Compound; Space group; Theory; Result
CdZn7O8; P3m1, no. 156; B1WC; theoretical band gap 1.53 eV
Ag12Ga3Sn; P4/mmm, no. 123; r2SCAN+D3(BJ); density of states within about 0.4 eV of the Fermi level 0.295 states/eV per atom